At the PBEsol on r2SCAN+rVV10 geometries level, a self-supporting (110)-cut sheet of tetragonal anatase (I41/amd) TiO$_2$ made up of 12 layers of cations (zero adsorbate coverage) (remark: not checked against measurements; these methods wrongly put other TiO2 phases below rutile) shows an energy relative to the bulk rutile (P42/mnm) phase of 252.2 meV per cation and an energy of the crystal that it was cut from relative to the bulk rutile (P42/mnm) phase of -63.4 meV per cation.